DFT results

[GLLB-SC] tetragonal lead(II) titanate (#99) (remark: doubtful): mean electron effective mass = 1.30 electron masses
[PET-OMAD-S (machine-learned potential)] MoNb2N3 (P-3m1): formation energy = -0.86 eV per atom